Simulation summary

Crystal, Symmetry, System, Functional, Result
RuBr4 (ruthenium tetrabromide), #10, -, r2SCAN+rVV10, mean atoms-in-molecules (AIM) charge on Ru 1.05 e; mean atoms-in-molecules (AIM) charge on Br -0.26 e
W3O8, #55, -, r2SCAN+U, W 5d partial density of states at the Fermi level per eV per W atom 0.18; O 2p partial density of states at the Fermi level per eV per O atom 0.024
CaLaPt2Si2, P-3m1, -, r2SCAN meta-GGA, shear elastic modulus 33.3 GPa; Young's modulus (Y) 89.5 GPa; Poisson's ratio 0.35; density ρ 7.97 g/cm3; modulus of hydrostatic compression 88.6 GPa; universal anisotropy 0.43
BaAu4In6, P-6m2, -, r2SCAN meta-GGA, N(EF) with SOC 0.34 per eV per atom
Sr2AuIn, #11, -, r2SCAN meta-GGA, imaginary part of the dielectric constant due to interband transitions at 3 eV 3.6; imaginary part of the dielectric constant due to interband transitions at 5 eV 5.3
La4Ni2Ru, #122, -, r2SCAN meta-GGA, ΔEf -0.2 eV atom⁻¹
Sn4GeTe5, #79, 119Sn Mössbauer effect, r2SCAN+rVV10, tin isomer shift referenced to SnO2 or CaSnO3 3.46 mm/s; quadrupole splitting ΔEQ of Sn 0.12 mm/s; principal component of the electric field gradient at the tin site -1.40 ×10²¹ V/m²; Sn quadrupolar asymmetry parameter ηQ 0.55
Ca3N2, R-3c, -, r2SCAN shifted to the HSE06 gap, long-wavelength refractive index 2.39; high-frequency dielectric constant 5.71; refractive index at 589 nm 2.71; zero-frequency electronic birefringence Δn(0) 0.211; birefringence Δn at 589 nm 0.480; direct absorption onset at α = 1 μm⁻¹ 1.85 eV